Q: What does r2SCAN give for body-centered cubic tantalum?
A: The B<sub>0</sub> is 202 GPa.
Experiment gives it a bulk modulus of 200 GPa (298 K, isothermal).

Task: estimate the r2SCAN result for ordered Mg<sub>0.5</sub>Zn<sub>0.5</sub>O in P4mm (ε_[001] = +1.5%, uniaxial).
Answer: calculated energy gap 2.46 eV
Experimentally, Mg0.5Zn0.5O (alloy) has a band gap of 4.5 eV (film).